Computed values

r2SCAN+rVV10 on rescaled r2SCAN geometries gives Cl trapped at a vacancy of Al in Ni2Al3 [P-3m1] (the lowest of the inequivalent Al sites) (remark: not checked against measurements; the lowest interstitial has a host atom off its site, which may take a high barrier to reach; in the undisturbed crystal it would dissolve less, bind to vacancies much more strongly and perhaps move faster; includes the vacancy's move to another kind of site) a log10 of the vacancy concentration per host atom required to trap 50% of the Cl at 100 °C of -35.3, a log10 of the vacancy concentration per host atom required to trap 50% of the Cl at 400 °C of -19.7 and a log10 of the vacancy concentration per host atom required to trap 50% of the Cl at 800 °C of -12.5. DD-r2SCAN predicts that Ge-site Ag in argutite (GeO2) (M_tot = 2 μ_B at q = -1, M_tot = 1 μ_B at q = -2) (remark: such values missed their lab check) has a vertical emission energy for radiative electron capture at charge state -1 of 0.44 eV, a vertical optical ionization energy, electron to the conduction band, initial charge state -2 of 2.37 eV, an Eem for hole capture at q = -2 (vertical, if radiative) of 2.63 eV and a vertical photoionisation energy for hole release from charge state -1 of 4.56 eV. optB86b-vdW gives a 5-layer WSe2 polytype stacked AbA CaC BcB CbC BaB (anion sites in capitals, lettered from the bottom) (sites labeled bottom to top, uppercase for anions and lowercase for cations) (remark: not checked against measurements; sensitive to the choice of valence shells) an interlayer binding energy per unit area per interface of 24.98 meV Å⁻². optB88-vdW//rev-vdW-DF2 predicts that the reaction HCOOH* + O* → HCOO* + OH* on Ru(10-15) precovered with 8.9 O per nm² (slab cell with a surface area of 1.35 nm²) (remark: the same calculation in rev-vdW-DF2 missed its lab check on clean surfaces' barriers; the layer rearranges into a higher form than its reference, and a lower one may exist; the search may have missed a lower arrangement of the layer; a lower minimum lies just before the saddle; the top lies below the separated reactants or products) has an activation energy relative to the separately adsorbed reactants of -0.04 eV. RPBE on r2SCAN geometries gives Ir diffusion via vacancies in Zr [#194] (on the Zr sublattice, in a pair with one Zr vacancy) (remark: the same calculation in r2SCAN missed its lab check on differences between solutes) an Ea for diffusion, equilibrium cv of 2.72 eV and a Q at fixed vacancy concentration of 0.66 eV. PBEsol predicts that the band of the umbrella of CH3 bonded to Si (3 modes per cell) at the reacting site after the step SiMe3Cl → SiMe3* + Cl* on bare (0001) surface of α-Al2O3 (1.4 nm² per periodic cell) (remark: not checked against measurements; other bonds also changed, which the equation doesn't show; the product may have lower forms) has an infrared band strength per cell for out-of-plane polarisation of 24 km/mol. PBEsol on r2SCAN geometries gives Ag substituted at the Ni position in non-crystalline Ni50Zr50 (site-averaged) (remark: not checked against measurements; a learned potential made the glass; only 1 site gave a value; sites were chosen for an easy hop of the host's atom) an impurity–vacancy binding energy with a neighboring V_Ni (positive values mean attraction) of -0.20 eV and a migration barrier into a neighboring Ni vacancy of 0.23 eV. PBEsol ΔSCF on r2SCAN+rVV10 geometries gives a C atom (bonded to 3 H and C) of intact adsorbed Pt(MeCp)Me3 on non-crystalline InGaZnO4 carrying 6.9 OH per nm² of surface (at a coverage of 0.86/nm²) (remark: its lab check passed, but had no case like this; one small patch, and a learned potential made the glass; the surface is metastable, as it has a lower form; partly dissociated, with a bond stretched by over 18%; a bond of the surface opens) a C 1s core-level binding energy (CLBE, from the surface's pre-adsorption vacuum level, aligned to one measured peak) of 289.64 eV. HSE06 gives O vacancy in the vicinity of the a-SiO2/a-HfO2 interface (model no. 2) (0.3 Å into the amorphous HfO2 from interface 1, total charge 0, reaction: the O vacancy + H2 → 2 H on its cations) (remark: one path at one site in one model; the H2 is bound to the site; may include a change elsewhere in the stack; not checked against measurements) an apparent activation energy relative to the separated neutral site and gas-phase H2 of 0.97 eV and a FS energy referenced to the separated reactants, neutral site and gas-phase H2 of -0.36 eV. rev-vdW-DF2 gives an ordered monolayer of the amine C10H6F17N (R-NH2 → RNH2*, R = 1H,1H,2H,2H-perfluorodecyl) on bare tetragonal SrTiO3(001), SrO-ended (remark: not checked against measurements; a small difference, which magnifies errors) a differential reaction energy per molecule from 1.65 to 2.20 molecules/nm² (negative = favorable) of -1.2 eV and a differential reaction energy per molecule from 2.20 to 3.30 molecules/nm² (negative = favorable) of -1.0 eV. r²SCAN predicts that fcc Rh Σ3(112)[1-10] symmetrical tilt grain boundary with Ti solute (solute concentration at the boundary of 1 atom/0.71 nm²) (remark: only its sign was checked against measurements) has a Δ(2γ_int) per solute atom in the Rice-Wang model, solute at its most stable site on either fracture surface (negative = embrittling) of -0.21 eV and a ΔW_sep per unit area with the solute on its preferred fracture surface, at the most stable site of -0.05 J/m2. LAK on r2SCAN geometries gives an In atom (bonded to 5 O; 2.58 Å from the defect) at interstitial H (charge +1; as a hydroxyl; nearest metals In at 2.6 Å, In at 2.8 Å, In at 2.9 Å, In at 2.9 Å and In at 3.1 Å) in amorphous In-Zn oxide (In:Zn = 5:1) (remark: such values missed their lab check, which had only other elements; a learned potential made the glass) a C_Q(¹¹⁵In) of 357 MHz. r2SCAN+rVV10 gives the band of the C-C stretch of CH3 bonded to C (one mode per cell) at the reacting site before the step Et* + H* → C2H6 (earlier: C2H6 dissociates at a bond to H) on pristine Mo(110) slab (1.1 nm² per periodic cell) (remark: such values missed their lab check in r2SCAN+rVV10) a harmonic frequency ω of 973 cm-1. r²SCAN gives NbN [#225] ([111] tensile test at a constant confining pressure of 8 GPa, other stresses relaxed, stress and strain measured from the hydrostatically compressed state) (remark: in r2SCAN the structure is unstable, or nearly so, even before it's strained) a transverse strain perpendicular to the loading direction and to [1-10] at 11.2% tensile strain of -4.2 %, a transverse strain perpendicular to the loading direction and to [1-10] at 12.5% tensile strain of -4.7 %, a transverse strain perpendicular to the loading direction and to [1-10] at 15% tensile strain of -5.5 %, a transverse strain perpendicular to the loading direction and to [1-10] at 17.5% tensile strain of -6.1 %, a transverse strain perpendicular to the loading direction and to [1-10] at 20% tensile strain of -6.7 % and a transverse strain perpendicular to the loading direction and to [1-10] at 22.5% tensile strain of -7.1 %. DD-PBE0 gives interstitial H in amorphous In-Si-O with an In/Si atomic ratio of 14/1 (realization no. 6 of the 152-atom cell, electron chemical potential at the CBM, atomic reference ½H2) (remark: a learned potential made the glass; not checked against measurements; includes a lasting rearrangement of the glass) a lowest formation energy over all sites for a hydroxyl next to two trapped electrons at charge -1 of 0.15 eV. HSE06 on r2SCAN geometries gives Be on Al's site at the Al core of the 30° Shockley partial in AlAs [F-43m] (Burgers vector 1/6⟨112⟩, line along ⟨110⟩, glide plane (111), core structure: glide set, with its core atoms paired along the line, one defect per 16.1 Å of line) (remark: not checked against measurements; includes the potential of a charged line, which depends on the cell) a charge transition level ε(+1/-1) at the dislocation core, relative to the bulk VBM of 1.48 eV. r²SCAN gives an O atom (bonded to 3 In and 1 Ga; 3.75 Å from the defect) at an O vacancy (charge +2; the missing O was bonded to 2 In and 1 Ga; nearest metals In at 2.0 Å, In at 2.3 Å, Ga at 2.5 Å, In at 3.1 Å and In at 3.4 Å) in a-InGaZnO (In:Ga:Zn = 2:1:1) (remark: not checked against measurements; a learned potential made the glass; includes a lasting rearrangement of the glass; without the cell's charged background, about 0.2 eV higher per unit of positive charge; with the core hole its sign may differ) an initial-state O 1s core-level shift (CLS) from the mean O binding energy in the defect-free film of 0.14 eV and an initial-state O 1s core-level binding energy shift relative to the same atom in the defect-free structure of 0.01 eV. binary-encounter-Bethe (BEB) theory on G0W0 levels//ωB97X-D3(BJ) gives gaseous Al(NMe2) (name: (dimethylamido)aluminium) (remark: not checked against measurements) an electron energy at which the ionization cross section peaks of 64 eV. TASK gives a Si vacancy with added H near the interface of nitrided SiO2 on 4H-SiC(11-20) (2.2 Å deep in the 4H-SiC, measured from interface 1) (remark: one site in one model; shallow levels aren't counted; the passivant doesn't stay bonded at the defect; the defect moves or rebonds away from this site; includes a wider rearrangement of the stack; its rebonding leaves an atom further out short of a bond; its depth differs with its charge; a broken-symmetry spin state) a stable charge state at the VBM of 4H-SiC of 3 e and a q at EF = E_CBM (4H-SiC) of -3 e. PBEsol ΔSCF on r2SCAN geometries predicts that a defect pair of a vacant Si site and C-site P in 4H-SiC (4H polytype, charge -3, on the Si site with 4 C at 1.88 to 1.89 Å and the C site with 4 Si at 1.89 Å, atom: Si with 3 C at 1.88 to 1.91 Å and 1 P at 2.18 Å, 2.2 Å from the defect) (remark: such values missed their lab check; the frozen core may make Si's shifts 10 to 20% too large) has a ΔEB(Si 2p) relative to the same site in the perfect lattice of -1.34 eV and a Si 2p core-level shift with respect to the site-averaged pristine bulk value of -1.32 eV. r²SCAN predicts that Mn_Al at the coincidence-site-lattice interface between Al-terminated θ-CuAl2(001) and N-terminated WC-type TaN(0001) (energetically preferred site, 1.08 nm² of interface per solute atom, 3:15 surface cells matched at 15°, mismatch strain of 0.1% and -3.7% taken up by TaN) (remark: an idealized interface, with no sites tried inside the TaN) has a r_min(Mn–Cu) measured from the solute of 2.52 angstrom, a r_min(Mn–Al) measured from the solute of 2.57 angstrom, a Bader charge of the manganese solute of -0.39 e, a Hirshfeld spin moment of the Mn solute of 3.34 μ_B and a Voronoi volume of the Mn solute of 15.0 Å³. rev-vdW-DF2 predicts that the band of the O-H stretch of hydrogen-bonded OH bonded to Si (one mode per cell) at the reacting site after the step O-HfCl3* + MeOH → O-HfCl2(OMe)* + HCl (earlier: HfCl4 binds at O-H and loses Cl as HCl) on Q³ α-cristobalite SiO2(101) surface (4.9 SiOH nm⁻²) (1.6 nm² per periodic cell) (remark: such values missed their lab check in r2SCAN+rVV10; the product may have lower forms) has a harmonic frequency ω of 3277 cm-1. G0W0@ωB97X-D3(BJ)//ωB97X-D3(BJ) gives gaseous SiEtF (name: ethylfluorosilicon) (remark: not checked against measurements) a binding energy of occupied level 9 counted down from the HOMO, degenerate levels counted once of 20.9 eV, a binding energy of occupied level 10 counted down from the HOMO, degenerate levels counted once of 24.5 eV and a binding energy of occupied level 11 counted down from the HOMO, degenerate levels counted once of 36.7 eV. r2SCAN+rVV10 gives (Li, Hf)-codoped w-GaN with Li on 2.08% and Hf on 4.17% of cation sites (stress-free, single Ga45Hf2LiN48 special quasirandom structure, collective polarization reversal through the hexagonal-BN-like intermediate) a volume per cation site at the transition state of 22.42 Å³, an axial ratio c/a of the saddle-point configuration of 1.415 and a computed band gap (at the transition state) of 1.79 eV.